Within r²SCAN+rVV10, a metal-ferroelectric-metal stack of (111)-oriented Pca2_1 Hf0.5Zr0.5O2 and Rh(111) electrodes at zero bias (6 cation planes thick, ordered alloy, fcc Rh strained to fit the film, abrupt single-domain model, polarization counted from cubic fluorite, with 1/2 O removed and 1/2 F added for each outermost cation at its top interface, polarized toward the top interface, at the interface that the polarization points away from) (remark: not checked against measurements) is found to have a 2D density of O(film)···Rh(electrode) close contacts of 11.0 per nm², a shortest O(film)–Rh(electrode) distance of 1.98 Å, an avg. contact length, film O to electrode Rh of 2.19 Å, a 2D density of Zr(film)···Rh(electrode) close contacts of 17.7 per nm², a shortest Zr(film)–Rh(electrode) distance of 2.91 Å and an avg. contact length, film Zr to electrode Rh of 3.44 Å.